DFT results

Calculations on the gas-phase dissociative electron attachment e⁻ + ZrCl2(OEt) → ZrCl(OEt) + Cl⁻ with PBE0-D3(BJ)//ωB97X-D3(BJ) (remark: not checked against measurements; a ground state's spin is unsure) yield a 0 K thermochemical threshold energy of 1.81 eV. With PBE0-D3(BJ)//ωB97X-D3(BJ), we obtain for the reaction SnOI(g) + e⁻ → SnO⁻(g) + I(g) (remark: not checked against measurements) a 0 K thermochemical threshold energy of 0.28 eV. With B2GP-PLYP-D3(BJ)//ωB97X-D3(BJ), we obtain for the gas-phase dissociative ionization e⁻ + SiHMe(OEt)2 → SiH(OEt)2 + CH3⁺ + 2 e⁻ (remark: not checked against measurements) a 0 K thermochemical threshold energy of 13.73 eV. With r²SCAN-D4//ωB97X-D3(BJ), we obtain for the gas-phase ion-pair formation e⁻ + Zr(CH2SiMe3)Cl3 → Zr(CH2SiMe3)Cl2⁺ (rearranged) + Cl⁻ + e⁻ (remark: not checked against measurements) a 0 K thermochemical threshold energy of 7.45 eV. Calculations on dissociative electron capture by gaseous ZrH2F to give ZrHF + H⁻ with ωB97M-V//ωB97X-D3(BJ) (remark: not checked against measurements) yield a 0 K thermochemical threshold energy of 2.42 eV. Calculations on the electron-induced heterolytic cleavage SnH3I → SnH3⁺ + I⁻ in the gas phase with B2GP-PLYP-D3(BJ)//ωB97X-D3(BJ) (remark: not checked against measurements) yield a 0 K thermochemical threshold energy of 7.45 eV. With ωB97M-V//ωB97X-D3(BJ), we obtain for the gas-phase dissociative ionization e⁻ + SnH2(NMe2) → SnH2⁺ (as loosely held pieces) + NMe2 + 2 e⁻ (remark: not checked against measurements) a 0 K thermochemical threshold energy of 9.27 eV. Calculations on the gas-phase dissociative ionization e⁻ + Me2O → CH2OMe + H⁺ + 2 e⁻ (parent molecule: dimethyl ether) with ωB97M-V//ωB97X-D3(BJ) yield a 0 K thermochemical threshold energy of 17.50 eV. With ωB97M-V//ωB97X-D3(BJ), we obtain for the gas-phase dissociative electron attachment e⁻ + InCl(OtBu) → InCl + OtBu⁻ (remark: not checked against measurements) a 0 K thermochemical threshold energy of -0.63 eV. With ωB97M-V//ωB97X-D3(BJ), we obtain for the gas-phase dissociative electron attachment e⁻ + AlCl(OtBu) → AlCl + OtBu⁻ (remark: not checked against measurements) a 0 K thermochemical threshold energy of 0.93 eV. Calculations on the gas-phase dissociative electron attachment e⁻ + MoCpCl2 → MoCl2 + Cp⁻ with B2GP-PLYP-D3(BJ)//ωB97X-D3(BJ) (remark: not checked against measurements) yield a 0 K thermochemical threshold energy of 2.12 eV. Calculations on the electron-induced heterolytic cleavage SnCl2I → SnClI⁺ + Cl⁻ in the gas phase with PBE0-D3(BJ)//ωB97X-D3(BJ) (remark: not checked against measurements) yield a 0 K thermochemical threshold energy of 7.66 eV. With r²SCAN-D4//ωB97X-D3(BJ), we obtain for the gas-phase dissociative electron attachment e⁻ + WMe → W + CH3⁻ (remark: not checked against measurements; a ground state's spin is unsure) a 0 K thermochemical threshold energy of 2.67 eV. Calculations on the gas-phase dissociative electron attachment e⁻ + Hf(NH2)3(NMe2) → Hf(NH2)2(NMe2) + NH2⁻ with PBE0-D3(BJ)//ωB97X-D3(BJ) (remark: not checked against measurements) yield a 0 K thermochemical threshold energy of 3.86 eV. With B2GP-PLYP-D3(BJ)//ωB97X-D3(BJ), we obtain for the dissociative (e,2e) reaction of gas-phase (CF3)2CHOH leading to atomic H and rearranged CF3CH(O)CF3⁺ (parent molecule: hexafluoroisopropanol) (remark: this method's mean absolute error is over its lab check's limit) a 0 K thermochemical threshold energy of 12.74 eV. Calculations on the gas-phase dissociative ionization e⁻ + MoCl5(NHMe) → MoCl5 + NHMe⁺ (rearranged) + 2 e⁻ with r²SCAN-D4//ωB97X-D3(BJ) (remark: not checked against measurements) yield a 0 K thermochemical threshold energy of 7.79 eV.